First-principles data

Crystal & Space group & Case & Method & Calculated band gap E_g [eV] \\
\hline
strontium lanthanum oxide (SrLaO4) & Cm & (010) face, 6.1 Å film & hybrid DFT (HSE06) & 0.0 \\
Ba2Zn2O2SeTe & P3m1 & (11-20) surface, 10.5 Å film & DFT (PBEsol) & 2.0 \\
FePt4 intermetallic & R-3m & - & PBEsol+DMFT & 0.0 \\
NbAu2Zn3 intermetallic & P4/mmm & (110) face, 8.1 Å film & HISS & 0.0 \\
zirconium palladium silicide (Zr2PdSi2) & Immm & (100) face, 3.8 Å film & DFT (r2SCAN) & 0.0 \\
nickel copper tin antimonide (NiCu2Sn2Sb2) & Cm & - & DFT (PBEsol) & 0.0 \\
Hg2CdSeTe2(010) surface & Cmc21 & 7.8 Å film & DFT (PBEsol) & 0.8 \\
calcium mercury bromide (Ca2HgBr6) & C2/m & sheet, 1 layer & TASK & 3.2 \\